{"compound": "4H-silicon carbide", "system": "vacancy–S complex (V_Si–S_C), 4H polytype, charge +1, spin 3/2, on the hexagonal site of Si and the quasi-cubic site of C, about Cs symmetry, nucleus: Si with 4 C at 1.84 to 1.89 Å, 1.84 Å from the atom with the most spin, mean of 4 alike", "method": "HSE06", "remark": "a state with opposed spins is lower; the ground state is unsure; the isotropic part lacks core polarization", "principal ²⁹Si hyperfine value (smallest in size) [MHz]": 10.5, "principal ²⁹Si hyperfine value (middle in size) [MHz]": 10.8, "principal ²⁹Si hyperfine value (largest in size) [MHz]": 11.3}
{"compound": "diamond cubic silicon", "system": "Cr–Zn complex (Cr_i–Zn_Si), charge -1, spin 5/2, about C3v symmetry, nucleus: Si with 3 Si at 2.34 to 2.38 Å, 1 Zn at 2.45 Å and 1 Cr at 2.68 Å, 2.68 Å from the atom with the most spin, mean of 3 alike", "method": "HSE06", "remark": "rough, as it's sensitive to the k-mesh; the isotropic part lacks core polarization", "principal ²⁹Si hyperfine value (smallest in size) [MHz]": 0.95, "principal ²⁹Si hyperfine value (middle in size) [MHz]": 5.24, "principal ²⁹Si hyperfine value (largest in size) [MHz]": 6.04}